r2SCAN predicts that Ca5PuS6 (space group C2/m) has a Drude plasma frequency of 1.41 eV, a v_F,rms of 2.07 ×10⁵ m/s, an interconnect figure of merit ρλ of 68.2 ×10⁻¹⁶ Ω m², a minimum plasma frequency of 1.32 eV, a largest intraband plasma frequency of 1.49 eV and a resistivity–mean free path product along the best axis of 53.2 ×10⁻¹⁶ Ω m².
r2SCAN predicts that Mg5PtAu6 (space group Immm) has a Drude plasma frequency of 6.22 eV, a v_F,rms of 9.65 ×10⁵ m/s, an interconnect figure of merit ρλ of 12.8 ×10⁻¹⁶ Ω m², a minimum plasma frequency of 5.79 eV, a largest intraband plasma frequency of 6.65 eV and a resistivity–mean free path product along the best axis of 11.8 ×10⁻¹⁶ Ω m².